DFT results

| Compound | Space group | Theory | Intrinsic thermopower at 300 K [μV K⁻¹] | Intrinsic thermopower at 600 K [μV K⁻¹] | Intrinsic thermopower at 900 K [μV K⁻¹] |
|---|---|---|---|---|---|
| AgTeSe3 | C2/m | HSE06 + SOC | -140 | -106 | -92 |